Computed values

According to r²SCAN, ZrGe₂ (P6₂22, No. 180) has a calculated bandgap of 0.0 eV. Experiment gives ZrGe2 (oC12 (ZrSi2), Cmcm) a band gap of 0 eV (a metal, no gap). At the HSE level, Zr2TaSiC4 (P3m1) (+3% biaxial strain in the (11-20) plane, other dimensions held) shows a calculated bandgap of 0.0 eV. According to GGA-PBEsol, trigonal BaSi₂ (P-3m1, No. 164) (+1.5% (0001) biaxial strain) has a calculated bandgap of 0.0 eV. Experimentally, unstrained BaSi2 (phase not stated) has a band gap of 1.3 eV (indirect, approximate). According to GGA-PBEsol, K₄H₃F (I4/mmm, No. 139) has a calculated bandgap of 3.5 eV.